Computed values

Ge2Sn4SiC [#38] (uniaxial strain ε = -0.8% along [100]) was studied in DFT-HSE06, where its computed energy band gap equals 0.0 eV.
ordered Ge0.75Si0.25 [#51] (under biaxial strain of -3% in the (010) plane) was studied in DFT-HSE06 (remark: doubtful), where its computed energy band gap equals 0.4 eV.
Within WC, Al2AgRu2Ti [#65] is found to have a computed energy band gap of 0.0 eV.
ordered CsSr0.5Ca0.5H3 [#225] was studied in r²SCAN+D3(BJ), where its computed energy band gap equals 3.5 eV.